According to r2SCAN, L10 PdZn in P4/mmm has a net magnetic moment of 0.00 μB per atom.
According to r²SCANh, monoclinic AgCd$_7$InMg$_{23}$O$_{32}$ in Cm, No. 8 has a net magnetic moment of 0.00 μB per atom.
According to HSEsol, triclinic As$_3$BO$_6$ in P-1, No. 2 has a net magnetic moment of 0.00 μB per atom.
At the r2SCAN level, Ir2O3 in R-3c shows a net magnetic moment of 0.00 μB per atom.
At the r²SCAN+rVV10 level, monoclinic Al$_3$Gd$_4$O$_{16}$Ta$_2$Tl in Pc, No. 7 (remark: the magnetic order is undecided) shows a net magnetic moment of 0.27 μB per atom.
At the r2SCAN level, hexagonal As$_2$MnO$_6$ in P6$_3$/mcm, No. 193 shows a net magnetic moment of 0.00 μB per atom.
According to r²SCAN+rVV10, AuV13Mo14O77 in R3 has a net magnetic moment of 0.00 μB per atom.
According to r2SCAN, monoclinic C$_{24}$Ca$_{11}$Mo in Pm, No. 6 (remark: the magnetic order is undecided) has a net magnetic moment of 0.06 μB per atom.
At the r²SCAN+U level, orthorhombic O$_{12}$Rh$_2$W$_3$ in Pbcn, No. 60 shows a net magnetic moment of 0.00 μB per atom.
At the PBEsol level, monoclinic CHfIn$_7$O$_{32}$V$_7$ in Cm, No. 8 shows a net magnetic moment of 0.00 μB per atom.
At the r²SCAN+rVV10 level, monoclinic O$_7$V$_3$ in Cc, No. 9 shows a net magnetic moment of 0.10 μB per atom.
At the r2SCAN level, orthorhombic La$_2$Ni$_3$ in Cmcm, No. 63 (remark: the magnetic order is undecided) shows a net magnetic moment of 0.00 μB per atom.
At the r2SCAN level, FeSi16C15 in P3m1 shows a net magnetic moment of 0.00 μB per atom.
At the r²SCAN+rVV10 level, K7Tl3Hg9MoS20 in C2 shows a net magnetic moment of 0.00 μB per atom.
At the HSE06 level, tetragonal AlLaLiN$_4$P in I-4, No. 82 shows a net magnetic moment of 0.00 μB per atom.
According to r2SCAN, monoclinic As$_3$GeHf$_3$NbO$_{18}$ in Cm, No. 8 has a net magnetic moment of 0.00 μB per atom.